First-principles data

crystal  space group  case  functional  result
TiZrSe<sub>2</sub>Te<sub>2</sub>  P2/m  (001) in-plane biaxial strain of -2.4%, no out-of-plane cell relaxation  LAK  calculated E<sub>g</sub> 0.0 eV
Al<sub>2</sub>BiScO<sub>6</sub>  P4/mmm  -  MACE-MPA-0 (machine-learned potential)  wavenumber of the lowest-lying optical phonon at the Brillouin zone centre (negative if imaginary) -252.3 cm⁻¹
Co<sub>3</sub>Pt<sub>3</sub>Fe<sub>2</sub>  P-4m2  -  PET-OMat-S (machine-learned potential)  enthalpy of formation -0.1 eV per atom
SnHf<sub>3</sub>S<sub>8</sub>  P-3m1  -  PBE+D3(BJ)  a 3.615 Å; c 23.09 Å; mass density 5.786 g/cm³; mean nearest-neighbor separation 2.546 Å; minimum first-shell distance around S 2.539 Å; longest S–X distance (X = first-shell neighbor) 2.567 Å